Computed values

PBEsol on r²SCAN+rVV10 geometries predicts that (0001)-oriented wurtzite Al₀.₆₇Sc₀.₃₃N between shorted (111)-oriented platinum electrodes (8 cation planes thick, ordered alloy with zigzag chains of the rarer cation, fcc Pt strained to fit the film, abrupt single-domain model, with 1/3 N removed for each outermost cation at its top interface, polarized toward the top interface) (remark: not checked against measurements; includes any change in the interface's reconstruction) has an energy change from the stoichiometric interface (relative to N2 at 0 K, uncorrected) of 1.93 eV per N removed.